[MACE-MPA-0 (machine-learned potential)] Rb₄CuAu₃O₈ (Cm, No. 8): bulk elastic modulus = 32 GPa
[GGA-PBEsol] Fe₃CoNi₆ (P2₁/m, No. 11), (010) face, 6.0 Å slab: magnetization M = 1.41 μ_B/atom